Computed values

- cubic Li$_2$Cd$_3$Te$_4$ (P$\bar{4}$3m, no. 215): r2SCAN+rVV10 mass density 5.18 g cm⁻³, E$_{hull}$ (compound itself excluded from the hull) 16 meV/atom, E$_{coh}$ 2.64 eV/atom
- monoclinic As$_2$Te$_2$Se (P2$_1$, no. 4): rev-vdW-DF2 mass density 5.64 g cm⁻³, E$_{hull}$ (compound itself excluded from the hull) 71 meV/atom